| Compound | Space group | System | Theory | Remark | Voronoi spin population of the atom [electrons] |
|---|---|---|---|---|---|
| monoclinic hafnia | P21/c | Hf vacancy (VHf), charge -3, spin 1/2, about C1 symmetry, nucleus: Hf with 7 O at 2.05 to 2.25 Å, 4.05 Å from the atom with the most spin | DD-PBE0 on HSE06 geometries | this charge is never the stable one | 0.006 |
| 4H-silicon carbide | P63mc | H interstitial neighboring a C vacancy (H_i–V_C), 4H polytype, charge 0, spin 1/2, on the quasi-cubic site of C, about Cs symmetry, nucleus: Si with 1 H at 1.75 Å and 3 C at 1.87 to 1.90 Å, with the most spin | DD-PBE0 on HSE06 geometries | - | 0.264 |
| low quartz (silica) | - | Y substituting for Si (YSi), charge +1, spin 1, about C1 symmetry, nucleus: Si with 4 O at 1.60 to 1.66 Å, 1.66 Å from the atom with the most spin | r²SCAN on HSE06 geometries | a lower, rearranged state exists | -0.001 |
| diamond cubic silicon | Fd-3m | F interstitial neighboring a monovacancy (F_i–V_Si), charge -1, spin 1, about C3v symmetry, nucleus: Si with 4 Si at 2.36 to 2.37 Å, 3.91 Å from the atom with the most spin, mean of 6 alike | PBEsol on HSE06 geometries | - | 0.024 |
| beta-Si3N4 | P63/m | interstitial Si, charge +1, spin 1/2, about S6 symmetry, nucleus: Si with 6 N at 2.51 to 2.53 Å and 6 Si at 2.84 to 2.85 Å, part of the defect and with the most spin | DD-PBE0 on HSE06 geometries | - | 0.667 |
| diamond (carbon) | - | substitutional Ti (TiC), charge -1, spin 1/2, about D2d symmetry, nucleus: Ti with 12 C at 1.85 to 2.58 Å, part of the defect and with the most spin | r²SCAN on HSE06 geometries | - | 0.655 |